Relaxed structures from a DFT study of Fe on Sc's site in ScAl7N8 (Cm)

They can include metastable forms and reference structures, such as a clean host or a free molecule. Learned potentials proposed many of the starting structures, and made any amorphous part.

A periodic cell (Al28FeN32Sc3, charge -3, net moment 2 μB), relaxed in DD-RSH-CAM:
64
Lattice="-5.0116 6.3218 5.4805 5.0116 6.3218 -5.4805 -5.0257 6.3218 -5.484" pbc="T T T"
Al 0.043 11.166 -8.305
N -0.616 9.532 -7.393
Al -2.502 9.522 -7.317
Al -2.46 12.653 -7.275
N -0.563 12.66 -7.213
N 1.857 6.341 -5.454
N -2.777 6.444 -5.547
Al -0.078 6.354 -5.457
Sc -0.001 9.533 -5.458
N 2.059 9.485 -5.456
Sc -5.035 12.688 -5.467
N -2.921 15.755 -5.461
Al -4.952 15.997 -5.477
Al -4.997 9.441 -5.44
N -3.027 9.527 -5.448
N -2.968 12.646 -5.439
Al 2.584 7.88 -4.555
Al -2.47 7.924 -4.534
N -0.578 7.872 -4.478
N -5.614 7.969 -4.543
N -5.593 10.988 -4.514
Al -2.45 11.096 -4.49
Al -2.448 14.197 -4.493
N -5.593 14.378 -4.517
N -0.566 11.17 -4.406
N -5.839 17.238 -4.422
Al -4.977 7.826 -2.827
N -3.033 4.705 -2.656
Al -0.03 4.774 -2.721
N 1.865 4.78 -2.677
N -3.067 7.932 -2.713
Al 0.014 7.907 -2.725
N 1.929 7.886 -2.719
Al -4.986 11.044 -2.745
N -3.083 11.069 -2.697
Al -4.995 14.299 -2.746
N -3.086 14.25 -2.698
Al 0.047 11.133 -2.551
N -5.625 9.46 -1.981
N -0.636 6.347 -1.915
Al -7.506 9.479 -1.855
N -5.536 12.664 -1.877
Al -2.427 3.156 -1.792
N -0.52 3.17 -1.803
Al -2.52 6.331 -1.84
Al -2.472 9.49 -1.798
N -0.569 9.46 -1.816
Al -7.45 12.68 -1.848
Al -2.483 12.664 -1.771
N -0.64 12.688 -1.84
N -3.017 6.344 0.035
Sc -5.15 9.479 -0.002
N -3.077 9.488 -0.005
Al -4.981 6.33 0.092
Fe -9.797 12.366 0.182
Al -2.45 4.729 0.949
Al -2.462 7.982 0.94
Al -2.591 11.078 0.949
Al -7.609 11.165 0.916
N -5.645 11.174 0.998
N -5.582 7.805 1.054
N -3.038 4.766 2.749
N -3.065 7.932 2.748
Al -4.985 7.861 2.831

A periodic cell (Al28FeN32Sc3, charge +1), relaxed in DD-RSH-CAM with forces of up to 0.13 eV/Å left:
64
Lattice="-5.0116 6.3218 5.4805 5.0116 6.3218 -5.4805 -5.0257 6.3218 -5.484" pbc="T T T"
Al 0.037 11.089 -8.215
N -0.619 9.523 -7.434
Al -2.506 9.503 -7.328
Al -2.448 12.644 -7.292
N -0.526 12.644 -7.274
Fe -4.987 6.321 -5.462
N -3.154 6.324 -5.471
Al 0.006 6.322 -5.45
N 1.927 6.323 -5.457
Al -4.966 9.461 -5.476
N -3.024 9.491 -5.461
Sc -0.024 9.495 -5.47
N 2.064 9.461 -5.462
Sc -5.042 12.644 -5.46
N -2.97 12.645 -5.468
Al -4.967 15.828 -5.477
N -3.025 15.798 -5.462
N -5.536 7.812 -4.595
Al 2.544 7.877 -4.554
N -5.539 17.476 -4.595
N -0.629 7.808 -4.507
Al -2.506 7.899 -4.525
N -5.591 10.926 -4.49
Al -2.468 11.091 -4.513
Al -2.468 14.199 -4.513
N -5.591 14.363 -4.49
N -0.578 11.167 -4.431
N -3.08 4.733 -2.712
Al 0.025 4.771 -2.743
N 1.95 4.764 -2.741
Al -4.973 7.878 -2.733
N -3.079 7.913 -2.713
Al 0.027 7.874 -2.743
N 1.953 7.882 -2.741
Al -4.986 11.034 -2.724
N -3.064 11.066 -2.694
Al 0.05 11.07 -2.676
N -3.064 14.224 -2.694
Al -4.987 14.256 -2.724
N -5.629 9.444 -1.956
N -0.61 6.323 -1.919
Al -2.435 3.164 -1.81
N -0.518 3.172 -1.816
Al -2.495 6.323 -1.826
Al -7.517 9.466 -1.848
Al -2.434 9.482 -1.811
N -0.517 9.473 -1.817
Al -7.49 12.645 -1.832
N -5.577 12.645 -1.813
Al -2.51 12.645 -1.784
N -0.545 12.646 -1.696
N -3.005 6.323 0.039
Sc -5.037 9.472 0.01
N -2.949 9.506 0.018
Al -4.969 6.323 0.068
Al -2.47 11.09 0.926
Al -2.453 4.708 0.961
N -5.59 7.8 1.049
Al -2.453 7.939 0.96
Al -7.521 11.068 0.956
N -5.643 11.159 0.973
N -3.066 4.748 2.775
Al -4.962 7.899 2.804
N -3.067 7.899 2.775

A periodic cell (Al28FeN32Sc3, charge +1, net moment 4 μB), relaxed in DD-RSH-CAM with forces of up to 0.27 eV/Å left:
64
Lattice="-5.0116 6.3218 5.4805 5.0116 6.3218 -5.4805 -5.0257 6.3218 -5.484" pbc="T T T"
Al 0.025 11.065 -8.204
N -0.631 9.503 -7.414
Al -2.517 9.495 -7.324
Al -2.448 12.645 -7.299
N -0.53 12.645 -7.287
Al -2.517 15.794 -7.324
Fe -5.013 6.323 -5.469
N -3.012 6.323 -5.461
N 1.961 6.323 -5.452
Al -4.983 9.476 -5.458
N -3.035 9.494 -5.457
Sc -0.011 9.49 -5.472
N 2.068 9.464 -5.461
Sc -5.034 12.645 -5.466
N -2.963 12.645 -5.475
Al -4.983 15.813 -5.459
N -3.034 15.795 -5.457
Al 0.023 6.323 -5.446
N -0.626 7.805 -4.5
N -5.536 7.909 -4.536
Al 2.566 7.897 -4.54
Al -2.495 7.953 -4.488
N -5.601 10.953 -4.486
Al -2.467 11.094 -4.523
N -0.581 11.158 -4.464
Al -2.466 14.195 -4.523
N -5.6 14.336 -4.486
N -5.536 17.38 -4.535
N -3.083 4.723 -2.702
Al 0.023 4.769 -2.729
N 1.946 4.76 -2.738
Al -4.987 7.902 -2.724
N -3.084 7.923 -2.702
Al 0.023 7.877 -2.729
N 1.946 7.885 -2.738
Al -4.991 11.032 -2.725
N -3.071 11.065 -2.704
Al 0.032 11.078 -2.703
N -3.07 14.224 -2.705
Al -4.991 14.257 -2.724
N -0.619 6.323 -1.921
N -5.643 9.465 -1.934
Al -7.473 12.645 -1.889
Al -2.437 3.153 -1.804
N -0.522 3.167 -1.815
Al -2.504 6.323 -1.826
Al -2.438 9.493 -1.804
N -0.523 9.478 -1.815
N -5.571 12.645 -1.805
Al -2.5 12.645 -1.807
N -0.563 12.645 -1.816
N -3.015 6.323 0.033
Sc -5.023 9.478 0.008
N -2.944 9.503 0.019
Al -4.976 6.323 0.05
Al -2.446 11.07 0.941
Al -2.458 4.714 0.954
N -5.592 7.81 1.017
Al -2.458 7.932 0.953
Al -7.506 11.014 0.992
N -5.637 11.162 0.98
N -3.075 4.751 2.767
Al -4.98 7.89 2.778
N -3.075 7.895 2.767

A periodic cell (Al28FeN32Sc3, charge -2, net moment 3 μB), relaxed in DD-RSH-CAM with forces of up to 0.15 eV/Å left:
64
Lattice="-5.0116 6.3218 5.4805 5.0116 6.3218 -5.4805 -5.0257 6.3218 -5.484" pbc="T T T"
Al 0.01 11.053 -8.237
N -0.623 9.469 -7.426
Al -2.507 9.491 -7.32
Al -2.438 12.658 -7.302
N -0.527 12.657 -7.3
Fe -5.001 6.344 -5.478
Sc -0.033 9.477 -5.486
N 2.026 9.481 -5.469
N -2.901 12.659 -5.494
N -2.931 6.345 -5.44
Al -0.015 6.337 -5.41
N 1.928 6.337 -5.447
Al -5.006 9.46 -5.441
N -3.031 9.503 -5.449
N -3.031 15.818 -5.449
Al -5.007 15.858 -5.441
Sc -4.996 12.658 -5.34
Al -2.485 7.89 -4.515
Al 2.573 7.912 -4.538
N -5.602 7.996 -4.485
N -5.665 10.923 -4.513
Al -2.462 11.106 -4.512
N -0.573 11.155 -4.482
Al -2.464 14.211 -4.512
N -5.667 14.393 -4.514
N -5.618 17.32 -4.495
N -0.595 7.837 -4.448
Al -4.969 11.154 -2.785
Al -4.97 14.162 -2.786
N -3.084 4.747 -2.698
Al 0.025 4.784 -2.693
N 1.939 4.769 -2.713
Al -4.996 7.942 -2.745
N -3.08 7.927 -2.696
Al 0.028 7.887 -2.692
N 1.943 7.903 -2.715
N -3.048 11.044 -2.696
Al 0.013 11.109 -2.698
N -3.048 14.271 -2.696
N -0.615 6.336 -1.882
N -5.633 9.527 -1.941
N -0.642 12.648 -1.92
Al -2.441 3.183 -1.802
N -0.526 3.175 -1.807
Al -2.498 6.337 -1.811
Al -7.517 9.504 -1.839
Al -2.44 9.49 -1.8
N -0.524 9.494 -1.807
Al -7.495 12.662 -1.769
Al -2.499 12.657 -1.813
N -5.593 12.658 -1.744
Al -5.006 6.335 0.039
N -3.055 6.335 0.039
Sc -5.051 9.517 0.001
N -2.992 9.511 0.011
Al -2.448 11.081 0.943
Al -2.488 4.723 0.956
N -5.586 7.835 1.002
Al -2.491 7.949 0.955
Al -7.506 11.115 0.964
N -5.612 11.161 1.032
N -3.088 4.77 2.776
Al -5.002 7.876 2.788
N -3.092 7.903 2.775

A periodic cell (Al28FeN32Sc3, charge +2, net moment 1 μB), relaxed in DD-RSH-CAM:
64
Lattice="-5.0116 6.3218 5.4805 5.0116 6.3218 -5.4805 -5.0257 6.3218 -5.484" pbc="T T T"
Al 0.054 11.087 -8.173
N -0.623 9.522 -7.434
Al -2.504 9.505 -7.331
Al -2.451 12.645 -7.29
N -0.526 12.644 -7.268
Al -2.504 15.784 -7.329
Fe -5.012 6.326 -5.467
N -3.052 6.326 -5.462
Al 0.007 6.324 -5.452
N 1.944 6.324 -5.455
Al -4.943 9.502 -5.496
N -3.017 9.498 -5.463
Sc -0.029 9.496 -5.474
N 2.056 9.462 -5.46
Sc -5.04 12.644 -5.461
N -2.971 12.644 -5.469
Al -4.942 15.787 -5.497
N -3.016 15.795 -5.46
N -0.623 7.808 -4.508
N -5.556 7.915 -4.539
Al -2.491 7.937 -4.498
Al 2.505 7.887 -4.543
N -5.593 10.929 -4.489
Al -2.467 11.098 -4.512
Al -2.471 14.19 -4.512
N -5.596 14.361 -4.491
N -5.566 17.373 -4.545
N -0.579 11.166 -4.437
N -3.074 4.731 -2.705
Al 0.025 4.777 -2.738
N 1.946 4.765 -2.736
Al -4.958 7.88 -2.689
N -3.075 7.915 -2.704
Al 0.023 7.866 -2.74
N 1.945 7.881 -2.735
Al -4.989 11.026 -2.725
Al 0.069 11.028 -2.704
N -3.073 11.059 -2.699
N -3.074 14.23 -2.698
Al -4.99 14.263 -2.728
N -5.634 9.445 -1.951
N -0.61 6.321 -1.915
Al -7.474 12.646 -1.869
Al -2.437 3.158 -1.803
N -0.517 3.174 -1.818
Al -2.489 6.324 -1.82
Al -2.436 9.487 -1.804
N -0.515 9.467 -1.818
N -5.569 12.645 -1.815
Al -2.571 12.644 -1.8
N -0.598 12.639 -1.831
N -3.005 6.322 0.04
Sc -5.041 9.471 0.008
N -2.958 9.507 0.018
Al -4.961 6.323 0.073
Al -2.509 11.081 0.936
Al -2.453 4.709 0.953
N -5.595 7.801 1.043
Al -2.457 7.938 0.951
Al -7.5 11.038 0.981
N -5.631 11.16 0.975
N -3.06 4.744 2.772
Al -4.945 7.935 2.775
N -3.062 7.902 2.771

A periodic cell (Al28FeN32Sc3, charge +3, net moment 2 μB), relaxed in HSE06:
64
Lattice="-5.0116 6.3218 5.4805 5.0116 6.3218 -5.4805 -5.0257 6.3218 -5.484" pbc="T T T"
Al 0.057 11.102 -8.172
N -0.617 9.535 -7.456
Al -2.5 9.507 -7.349
Al -2.46 12.643 -7.298
N -0.532 12.643 -7.274
Fe -4.972 6.321 -5.477
N -3.205 6.321 -5.482
Al -0.014 6.321 -5.473
N 1.904 6.322 -5.469
Al -4.938 9.505 -5.527
N -3.02 9.496 -5.479
Sc -0.034 9.5 -5.487
N 2.06 9.45 -5.472
N -2.981 12.643 -5.481
Al -4.938 15.781 -5.527
N -3.02 15.791 -5.479
N -5.517 7.765 -4.637
Al 2.474 7.869 -4.568
N -5.517 17.521 -4.637
N -0.643 7.805 -4.528
Al -2.5 7.957 -4.504
N -5.59 10.906 -4.503
Al -2.47 11.104 -4.523
Al -2.47 14.183 -4.523
N -5.59 14.38 -4.503
N -0.578 11.17 -4.432
Al 0.022 4.78 -2.757
N 1.953 4.765 -2.759
Al 0.022 7.863 -2.757
N 1.953 7.878 -2.759
N -3.079 4.729 -2.72
Al -4.954 7.863 -2.691
N -3.079 7.914 -2.72
Al -4.987 11.022 -2.739
Al 0.072 11.013 -2.708
N -3.06 11.067 -2.704
N -3.06 14.22 -2.704
Al -4.987 14.264 -2.739
N -5.629 9.43 -1.976
N -0.604 6.321 -1.926
Al -7.511 9.458 -1.869
Al -7.477 12.643 -1.916
Al -2.439 3.154 -1.816
N -0.521 3.179 -1.831
Al -2.484 6.322 -1.831
Al -2.439 9.489 -1.816
N -0.52 9.464 -1.831
N -5.584 12.643 -1.831
Al -2.59 12.643 -1.791
N -0.526 12.643 -1.654
N -2.998 6.321 0.028
Sc -0.025 6.321 0.019
Sc -5.045 9.465 -0.006
N -2.951 9.514 0.009
Al -4.955 6.322 0.067
Al -2.452 4.702 0.937
Al -2.452 7.941 0.937
Al -2.537 11.095 0.912
N -5.59 7.795 1.048
Al -7.512 11.008 0.976
N -5.655 11.16 0.952
N -3.063 4.741 2.759
N -3.063 7.901 2.759
Al -4.939 7.952 2.773

A periodic cell (Al28FeN32Sc3, charge +3, net moment 2 μB), relaxed in DD-RSH-CAM with forces of up to 0.13 eV/Å left:
64
Lattice="-5.0116 6.3218 5.4805 5.0116 6.3218 -5.4805 -5.0257 6.3218 -5.484" pbc="T T T"
Al 0.057 11.092 -8.164
N -0.623 9.525 -7.449
Al -2.503 9.508 -7.349
Al -2.458 12.643 -7.299
N -0.53 12.644 -7.272
Al -2.505 15.778 -7.349
N -3.1 6.322 -5.476
Al -0.005 6.323 -5.466
N 1.932 6.321 -5.471
Al -4.928 9.511 -5.522
N -3.01 9.495 -5.477
Sc -0.03 9.499 -5.484
N 2.059 9.455 -5.476
N -2.969 12.643 -5.477
Al -4.928 15.774 -5.523
N -3.01 15.792 -5.476
N -5.558 7.885 -4.564
Al 2.469 7.881 -4.556
N -5.557 17.4 -4.565
N -0.631 7.806 -4.523
Al -2.492 7.952 -4.499
N -5.593 10.914 -4.506
Al -2.468 11.101 -4.522
Al -2.468 14.185 -4.523
N -5.592 14.373 -4.505
N -0.579 11.171 -4.442
Al 0.018 4.783 -2.751
Al 0.018 7.86 -2.75
N 1.942 7.877 -2.751
N -3.079 4.725 -2.715
N 1.942 4.765 -2.75
Al -4.955 7.874 -2.683
N -3.079 7.916 -2.715
Al -4.992 11.019 -2.744
Al 0.078 11.005 -2.723
N -3.074 11.061 -2.71
N -3.074 14.227 -2.712
Al -4.992 14.265 -2.743
N -5.637 9.44 -1.968
N -0.613 6.321 -1.925
Al -7.474 12.644 -1.912
Al -2.435 3.152 -1.817
N -0.515 3.179 -1.829
Al -2.49 6.321 -1.834
Al -2.437 9.491 -1.818
N -0.517 9.465 -1.829
N -5.577 12.642 -1.828
Al -2.607 12.644 -1.813
N -0.581 12.643 -1.819
N -2.993 6.322 0.027
Sc -0.013 6.322 0.014
Sc -5.042 9.465 -0.003
N -2.953 9.511 0.005
Fe -10.025 12.643 -0.009
Al -4.948 6.321 0.065
Al -2.453 4.702 0.936
Al -2.452 7.941 0.936
Al -2.542 11.084 0.925
N -5.59 7.793 1.039
Al -7.502 11.014 0.981
N -5.641 11.159 0.956
N -3.059 4.74 2.756
N -3.059 7.904 2.755
Al -4.934 7.959 2.757
